When monoclinic ordered Mg₀.₁₂₅Hg₀.₈₇₅O (Cm) is calculated with r²SCAN, the average nearest-neighbor distance at the 4-coordinate Hg site is 2.320 Å. When monoclinic HgN₄H₈Cl₂ (C2/m) is calculated with HSE06, the average nearest-neighbor distance at the 4-coordinate Hg site is 2.430 Å. We ran r²SCAN on monoclinic Cd₃Hg₃TeS₃Se₂ (Cm) and found that its average nearest-neighbor distance at the 4-coordinate Hg site is 2.669 Å. We ran r²SCAN on monoclinic Hg₂Al₃GaTe₈ (C2) and found that its average nearest-neighbor distance at the 4-coordinate Hg site is 2.850 Å.